Calculated properties

Crystal & Symmetry & System & Method & Remark & Change of the net moment by a vacancy [μB] \\
\hline
Ni9Al4Si12 & F-43m & neutral Ni vacancy & r2SCAN meta-GGA & - & 0.00 \\
Pr8O7Br8 & P-4m2 & neutral Pr vacancy & r2SCAN+rVV10 & 4f moments left out & 1 \\